crystal  space group  system  theory  result  experiment
antifluorite Mg<sub>2</sub>Si  -  (111) face, slab thickness = 3.7 Å  HSE06@PBE  calculated band gap 1.3 eV  bulk Mg2Si (cubic, Fm-3m): band gap = 0.77 eV
BaCuMnSe<sub>3</sub>  Cmcm  -  optB88-vdW  density of states within about 0.4 eV of the Fermi level 0.452 states/eV per atom; spin polarisation near the Fermi level 72.00 %; largest spin moment on one atom 3.957 μB  -
Y<sub>4</sub>ZnGa<sub>3</sub>  Imm2  (010) face, slab thickness = 10.7 Å  r²SCAN+SOC  work function 3.4 eV  -
Y<sub>3</sub>N<sub>2</sub>  R-3m  (11-20) face, slab thickness = 6.9 Å  r²SCAN+SOC  density of states within about 0.2 eV of the Fermi level 0.687 states/eV per atom  -